WSi2B2 (space group Aea2) by r²SCAN => incompressibility 232 GPa
CuMgMo2N3 (space group #6) by r²SCAN => atomic volume 10.1 A^3/atom
Cd2SnAs2 (space group #164) by r²SCAN+rVV10 => total magnetic moment per atom 0.00 μ_B/atom
GaRuO4 (space group I41md) by HSE06 => calculated Eg^dir 1.50 eV, ρ 6.34 g/cm³
Cs4Li2Cu4CoAlF24 (space group P1) by r²SCAN+U => ρ 4.31 g/cm³
NaIn3(1 0 0) slab (space group #62) by r²SCAN => work function φ 3.25 eV
LaAg5In2 (space group #11) by r²SCAN => atomic volume 21.2 A^3/atom
CuAl2SiTe6 (space group #166) by r²SCAN+rVV10 => total magnetic moment per atom 0.00 μ_B/atom
NiCr2ZrO6 (space group #2) by r²SCAN+U+rVV10 => calculated band gap Eg 3.02 eV
Sc2S3 (space group R-3m), no spin by r²SCAN+rVV10 => ΔEf -2.14 eV/atom; vs measured: Sc2S3 (Fddd): formation enthalpy = -1171.5 kJ/mol (298 K)
MgB12H9 (space group #12) by r²SCAN => shear modulus of elasticity 30 GPa, Young modulus 73 GPa
K5Ba4Ru2Nb8O30 (space group P4/m), double counting: following, bands: r2scan, kelvin: 600 by r²SCAN+DMFT at 600 K, paramagnetic => calculated paramagnetic-phase band gap from dynamical mean-field theory 0.0 eV, max. long-lived local moment mz (DMFT, PM phase) 0.55 Bohr magnetons, maximum DMFT instantaneous local moment √⟨m_z²⟩ 1.52 Bohr magnetons